DFT results

crystal  symmetry  functional  result
DyGa3  Pm-3m  r2SCAN  ρ(300 K) for 8 nm × 8 nm wire (r2SCAN, SOC-corrected where applicable) 28.0 μΩ cm; Drude scattering time τ at 300 K 5.94 fs; Ziman resistivity ρe-ph at T = 77 K (r²SCAN plus SOC correction, if any) 3.03 μΩ cm; intraband plasma energy at the r2SCAN level 7.26 eV; r2SCAN phonon-limited temperature coefficient of resistivity α at 300 K with any correction for spin-orbit coupling 0.348 % per K; maximum-to-minimum directional resistivity ratio from r2SCAN with any spin-orbit coupling correction 1.00
D88 Zr5Si3  -  r2SCAN  ρ(300 K) for 8 nm × 8 nm wire (r2SCAN, SOC-corrected where applicable) 34.0 μΩ cm; Drude momentum relaxation time of electrons at 300 K in r2SCAN, with any spin-orbit coupling correction included 16.2 fs; Ziman resistivity ρe-ph at T = 77 K (r²SCAN plus SOC correction, if any) 5.12 μΩ cm; r²SCAN intraband plasma frequency with spin-orbit coupling correction, if any 2.80 eV; r2SCAN phonon-limited temperature coefficient of resistivity α at 300 K with any correction for spin-orbit coupling 0.374 % per K; electrical resistivity anisotropy ratio (max/min) 2.03
Zr6ON2  Pnnm  r2SCAN  ρ(300 K) for 8 nm × 8 nm wire (r2SCAN, SOC-corrected where applicable) 135.6 μΩ cm; Drude momentum relaxation time of electrons at 300 K in r2SCAN, with any spin-orbit coupling correction included 6.8 fs; Ziman resistivity ρe-ph at T = 77 K 15.98 μΩ cm; r²SCAN intraband plasma frequency with spin-orbit coupling correction, if any 2.25 eV; r2SCAN phonon-limited temperature coefficient of resistivity α at 300 K with any correction for spin-orbit coupling 0.399 % per K; maximum-to-minimum directional resistivity ratio from r2SCAN with any spin-orbit coupling correction 2.04
LiBa2Pd  P63/mmc  r2SCAN  ρ(300 K) for 8 nm × 8 nm wire (r2SCAN, SOC-corrected where applicable) 71.5 μΩ cm; Drude momentum relaxation time of electrons at 300 K in r2SCAN, with any spin-orbit coupling correction included 7.4 fs; Ziman resistivity ρe-ph at T = 77 K (r²SCAN plus SOC correction, if any) 17.87 μΩ cm; intraband plasma energy at the r2SCAN level 2.88 eV; r2SCAN phonon-limited temperature coefficient of resistivity α at 300 K with any correction for spin-orbit coupling 0.344 % per K; maximum-to-minimum directional resistivity ratio from r2SCAN with any spin-orbit coupling correction 1.40
NiRhAs  P4/nmm  r2SCAN  ρ(300 K) for 8 nm × 8 nm wire (r2SCAN, SOC-corrected where applicable) 51.5 μΩ cm; Drude scattering time τ at 300 K 33.0 fs; Ziman resistivity ρe-ph at T = 77 K (r²SCAN plus SOC correction, if any) 2.31 μΩ cm; intraband plasma energy at the r2SCAN level 3.31 eV; r2SCAN phonon-limited temperature coefficient of resistivity α at 300 K with any correction for spin-orbit coupling 0.357 % per K; maximum-to-minimum directional resistivity ratio from r2SCAN with any spin-orbit coupling correction 1.31
TiMo  Cmmm  r2SCAN  ρ(300 K) for 8 nm × 8 nm wire (r2SCAN, SOC-corrected where applicable) 24.2 μΩ cm; Drude scattering time τ at 300 K 5.09 fs; Ziman resistivity ρe-ph at T = 77 K (r²SCAN plus SOC correction, if any) 2.89 μΩ cm; intraband plasma energy at the r2SCAN level 6.98 eV; r2SCAN phonon-limited temperature coefficient of resistivity α at 300 K with any correction for spin-orbit coupling 0.367 % per K; maximum-to-minimum directional resistivity ratio from r2SCAN with any spin-orbit coupling correction 1.14
Laves phase Mg2Cu3Si  -  r2SCAN  ρ(300 K) for 8 nm × 8 nm wire (r2SCAN, SOC-corrected where applicable) 12.3 μΩ cm; Drude momentum relaxation time of electrons at 300 K in r2SCAN, with any spin-orbit coupling correction included 23.5 fs; Ziman resistivity ρe-ph at T = 77 K 0.77 μΩ cm; r²SCAN intraband plasma frequency with spin-orbit coupling correction, if any 5.42 eV; r2SCAN phonon-limited temperature coefficient of resistivity α at 300 K with any correction for spin-orbit coupling 0.390 % per K; maximum-to-minimum directional resistivity ratio from r2SCAN with any spin-orbit coupling correction 2.30
YB12  Fm-3m  r2SCAN  ρ(300 K) for 8 nm × 8 nm wire (r2SCAN, SOC-corrected where applicable) 21.6 μΩ cm; Drude momentum relaxation time of electrons at 300 K in r2SCAN, with any spin-orbit coupling correction included 19.2 fs; Ziman resistivity ρe-ph at T = 77 K 0.57 μΩ cm; r²SCAN intraband plasma frequency with spin-orbit coupling correction, if any 5.36 eV; r2SCAN phonon-limited temperature coefficient of resistivity α at 300 K with any correction for spin-orbit coupling 0.499 % per K; maximum-to-minimum directional resistivity ratio from r2SCAN with any spin-orbit coupling correction 1.00
Sc5ZrN4  C2/m  r2SCAN  ρ(300 K) for 8 nm × 8 nm wire (r2SCAN, SOC-corrected where applicable) 30.5 μΩ cm; Drude momentum relaxation time of electrons at 300 K in r2SCAN, with any spin-orbit coupling correction included 19.4 fs; Ziman resistivity ρe-ph at T = 77 K (r²SCAN plus SOC correction, if any) 1.76 μΩ cm; r²SCAN intraband plasma frequency with spin-orbit coupling correction, if any 2.68 eV; r2SCAN phonon-limited temperature coefficient of resistivity α at 300 K with any correction for spin-orbit coupling 0.470 % per K; electrical resistivity anisotropy ratio (max/min) 3.98
Ti2InN  P63/mmc  r2SCAN  ρ(300 K) for 8 nm × 8 nm wire (r2SCAN, SOC-corrected where applicable) 54.0 μΩ cm; Drude momentum relaxation time of electrons at 300 K in r2SCAN, with any spin-orbit coupling correction included 12.6 fs; Ziman resistivity ρe-ph at T = 77 K (r²SCAN plus SOC correction, if any) 2.90 μΩ cm; r²SCAN intraband plasma frequency with spin-orbit coupling correction, if any 3.40 eV; relative temperature coefficient of the electron-phonon resistivity, d(ln ρ)/dT, at 300 K 0.424 % per K; maximum-to-minimum directional resistivity ratio from r2SCAN with any spin-orbit coupling correction 1.09
BaCuGa  P213  r2SCAN  ρ(300 K) for 8 nm × 8 nm wire (r2SCAN, SOC-corrected where applicable) 149.5 μΩ cm; Drude momentum relaxation time of electrons at 300 K in r2SCAN, with any spin-orbit coupling correction included 24.2 fs; Ziman resistivity ρe-ph at T = 77 K (r²SCAN plus SOC correction, if any) 14.29 μΩ cm; r²SCAN intraband plasma frequency with spin-orbit coupling correction, if any 1.69 eV; r2SCAN phonon-limited temperature coefficient of resistivity α at 300 K with any correction for spin-orbit coupling 0.347 % per K; electrical resistivity anisotropy ratio (max/min) 1.00
BaIrSi  P4/nmm  the Boltzmann equation for a metal (on r2SCAN's electron-phonon coupling, with PBEsol's spin-orbit correction)  ρ(300 K) for 8 nm × 8 nm wire (r2SCAN, SOC-corrected where applicable) 73.9 μΩ cm; Drude momentum relaxation time of electrons at 300 K in r2SCAN, with any spin-orbit coupling correction included 15.9 fs; electrical resistivity anisotropy ratio (max/min) 1.07; intrinsic (phonon-limited) resistivity along the easy transport direction at 300 K 46.36 μΩ cm
Li2Pd2Si  Fddd  r2SCAN  ρ(300 K) for 8 nm × 8 nm wire (r2SCAN, SOC-corrected where applicable) 25.7 μΩ cm; Drude momentum relaxation time of electrons at 300 K in r2SCAN, with any spin-orbit coupling correction included 13.2 fs; Ziman resistivity ρe-ph at T = 77 K 2.31 μΩ cm; r²SCAN intraband plasma frequency with spin-orbit coupling correction, if any 4.91 eV; r2SCAN phonon-limited temperature coefficient of resistivity α at 300 K with any correction for spin-orbit coupling 0.376 % per K; maximum-to-minimum directional resistivity ratio from r2SCAN with any spin-orbit coupling correction 1.23
YZrN2  R-3m  r2SCAN  ρ(300 K) for 8 nm × 8 nm wire (r2SCAN, SOC-corrected where applicable) 28.5 μΩ cm; Drude momentum relaxation time of electrons at 300 K in r2SCAN, with any spin-orbit coupling correction included 9.4 fs; Ziman resistivity ρe-ph at T = 77 K 0.82 μΩ cm; r²SCAN intraband plasma frequency with spin-orbit coupling correction, if any 6.16 eV; r2SCAN phonon-limited temperature coefficient of resistivity α at 300 K with any correction for spin-orbit coupling 0.468 % per K; maximum-to-minimum directional resistivity ratio from r2SCAN with any spin-orbit coupling correction 1.12
Sr3Cd11  Immm  r2SCAN  ρ(300 K) for 8 nm × 8 nm wire (r2SCAN, SOC-corrected where applicable) 40.7 μΩ cm; Drude scattering time τ at 300 K 8.9 fs; Ziman resistivity ρe-ph at T = 77 K (r²SCAN plus SOC correction, if any) 7.48 μΩ cm; intraband plasma energy at the r2SCAN level 4.06 eV; r2SCAN phonon-limited temperature coefficient of resistivity α at 300 K with any correction for spin-orbit coupling 0.340 % per K; maximum-to-minimum directional resistivity ratio from r2SCAN with any spin-orbit coupling correction 1.61
Pd5InAs  P4/mmm  r2SCAN  ρ(300 K) for 8 nm × 8 nm wire (r2SCAN, SOC-corrected where applicable) 40.0 μΩ cm; Drude momentum relaxation time of electrons at 300 K in r2SCAN, with any spin-orbit coupling correction included 35.8 fs; Ziman resistivity ρe-ph at T = 77 K (r²SCAN plus SOC correction, if any) 2.33 μΩ cm; intraband plasma energy at the r2SCAN level 3.27 eV; r2SCAN phonon-limited temperature coefficient of resistivity α at 300 K with any correction for spin-orbit coupling 0.352 % per K; maximum-to-minimum directional resistivity ratio from r2SCAN with any spin-orbit coupling correction 1.55